DFT results

compound & space group & method & result \\
\hline
NiSr$_2$SbN & P4/mmm & DFT (r2SCAN) & closest Ni–N contact distance 1.77 angstrom; closest Sr–N contact distance 2.85 angstrom; closest Sr–Sb contact distance 3.35 angstrom \\
AgPdMg$_2$ & P4/mmm & DFT (r2SCAN) & closest Mg–Pd contact distance 2.74 angstrom; closest Mg–Ag contact distance 2.87 angstrom \\
MgPtZn & P-6m2 & DFT (r2SCAN) & closest Pt–Zn contact distance 2.51 angstrom; distance between nearest magnesium atoms 2.89 angstrom \\
YAg2Zn3 & P6/mmm & DFT (r2SCAN) & distance between nearest zinc atoms 2.65 angstrom; closest Ag–Zn contact distance 2.69 angstrom; closest Y–Ag contact distance 3.06 angstrom \\